First-principles data

crystal, space group, system, theory, remark, work of cleavage into two relaxed (1×1) surfaces [J/m²]
ZrSi2, Cmcm, "cleavage on the (101) plane, C49 structure, axes c < a < b, a cut that shares one atomic plane's atoms between the two sides, with Si outermost on one side and Zr and Si on the other", r²SCAN+rVV10 on r²SCAN geometries, not checked against measurements; may depend on the slab's thickness, 3.74